{"formula": "(101) surface of α-cristobalite SiO2 with 4.9 Q³ silanols/nm²", "case": "band of the umbrella of CH3 bonded to Si (3 modes per cell) at the reacting site before the step O-SiMe3* + SiH2Cl2 → O-SiH2Cl* + SiMe3Cl (earlier: SiMe3(NMe2) binds at O-H and loses NMe2 as HNMe2), cell area 1.6 nm²", "xc": "r2SCAN+rVV10", "remark": "such values missed their lab check in r2SCAN+rVV10", "min. harmonic freq. in the band [cm^-1]": 1268, "max. harmonic freq. in the band [cm^-1]": 1279}
{"formula": "pristine Ru(0001) slab", "case": "band of the bend of CH bonded to two C, Pt and Ru (mixed with the C-C stretch of CH bonded to two C, Pt and Ru; the 5th highest in wavenumber of 8 such; 2 modes per cell) at the reacting site after the step Pt(MeCp)Me3 → C9H15Pt* + H* (Pt(MeCp)Me3 dissociates at a C-H bond of the ring's methyl), cell area 1.0 nm²", "xc": "r2SCAN+rVV10", "remark": "such values missed their lab check in r2SCAN+rVV10; the product may have lower forms", "min. harmonic freq. in the band [cm^-1]": 1001, "max. harmonic freq. in the band [cm^-1]": 1022}
{"formula": "β-Si3N4(10-10) with 4.5 NH2 and 4.5 NH per nm²", "case": "band of the Si-N stretch of NH2 bonded to Hf and Si (mixed with the wag of NH2 bonded to Si; 2 modes per cell) at the reacting site after the step N-H* + Hf(NMe2)4 → N-Hf(NMe2)3* + HNMe2, 1.3 nm² cell", "xc": "r2SCAN+rVV10", "remark": "such values missed their lab check in r2SCAN+rVV10; the product may have lower forms", "min. harmonic freq. in the band [cm^-1]": 746, "max. harmonic freq. in the band [cm^-1]": 764, "harmonic wavenumber for polarization perpendicular to the surface [cm^-1]": 763, "harmonic vibrational wavenumber for polarisation in the surface plane [cm^-1]": 756}
{"formula": "H/Si(100)-(2×1) at 1 ML coverage (one H on each dimerized Si)", "case": "band of the antisymmetric C-H stretch of CH3 bonded to C (12 modes per cell) at the reacting site after the step Si-H* + Hf(NEt2)4 → Si-Hf(NEt2)3* + HNEt2, cell area 1.2 nm²", "xc": "r2SCAN+rVV10", "remark": "the product may have lower forms", "min. harmonic freq. in the band [cm^-1]": 3081, "max. harmonic freq. in the band [cm^-1]": 3113}